DFT results

TiSi2 (Fddd), interstitial carbon diffusion, a < b < c, along the fastest direction [100], p(CH4) = p(H2) = 1 bar, assuming a dilute solution and no compound formation by PBEsol + harmonic transition-state theory on rescaled r2SCAN geometries and vibrations (remark: not checked against measurements) → log10 of the permeability in atoms/(m s) (100 °C) -24.5, log10 of the permeability in atoms/(m s) (400 °C) -1.4, log10 of the permeability in atoms/(m s) (800 °C) 9.7
Mg-doped polar orthorhombic Hf0.5Zr0.5O2 (Pca2₁) with Mg on 3.12% of cation sites and charge-compensating vacancies on 1.56% of O sites, (111) film, +2% biaxial strain, Zr16Hf15MgO63 SQS cell, single domain, axis 1 = long axis, axis 3 ∥ P (fluorite reference) by LDA (remark: not checked against measurements) → piezoelectric constant e33 -1.12 C/m², piezoelectric constant e31 -1.13 C/m², piezoelectric constant e32 -1.48 C/m², piezoelectric constant e15 -0.14 C/m², piezoelectric constant e24 0.94 C/m²